Computed values

Crystal & Space group & Method & Remark & Result \\
\hline
potassium orthophosphate & Pnma & HSE06 & - & calculated minimum direct band gap 6.23 eV \\
Hf$_2$TiO$_6$ & C2/m & HSE06 & - & calculated minimum direct band gap 4.79 eV \\
Sm$_2$Ti$_3$O$_9$ & P$\bar{3}$c1 & HSE06 & 4f levels left out & calculated minimum direct band gap 3.94 eV \\
KV2O5 & P21/c & r²SCAN & - & calculated minimum direct band gap 1.34 eV \\
LiCa$_2$ZnAsTe$_2$ & R3m & HSE06 & - & calculated minimum direct band gap 1.56 eV; calculated electronic band gap E$_g$ with SOC included 1.35 eV; calculated density 4.43 g cm⁻³; E$_{compound}$ − E$_{competing}$ phases 38 meV atom⁻¹ \\
KBi$_3$O$_5$ & Pc & HSE06 & - & calculated minimum direct band gap 3.17 eV \\
LiGeO$_2$F & P2$_1$/m & r2SCAN+rVV10 & - & calculated minimum direct band gap 3.18 eV \\
BaPdSe$_2$ & Cmcm & HSE06 & - & calculated minimum direct band gap 1.16 eV; calculated electronic band gap E$_g$ with SOC included 1.11 eV \\
KPbBiTeO$_6$ & P2$_1$ & r2SCANh & - & calculated minimum direct band gap 3.48 eV; calculated electronic band gap E$_g$ with SOC included 2.63 eV; calculated density 7.52 g cm⁻³; E$_{compound}$ − E$_{competing}$ phases 14 meV atom⁻¹ \\
RaGeSi5N8 & Pmn21 & HSE06 & - & calculated minimum direct band gap 4.82 eV; calculated electronic band gap E$_g$ with SOC included 4.64 eV; calculated density 4.93 g cm⁻³; E$_{compound}$ − E$_{competing}$ phases 20 meV atom⁻¹ \\
Ag$_2$CdSiSe$_3$S & Cm & HSEsol & - & calculated minimum direct band gap 1.54 eV; calculated electronic band gap E$_g$ with SOC included 1.44 eV; calculated density 5.40 g cm⁻³; E$_{compound}$ − E$_{competing}$ phases 25 meV atom⁻¹ \\
ZnGa$_2$SeS$_3$ & Pnma & HSE06+D3 & - & calculated minimum direct band gap 2.36 eV; calculated density 4.23 g cm⁻³ \\